Simulation summary

Cs4RbCuSb2 in R-3m, No. 166, (10-10) facet, 9.1 Å film; r2SCAN; work function φ 1.37 eV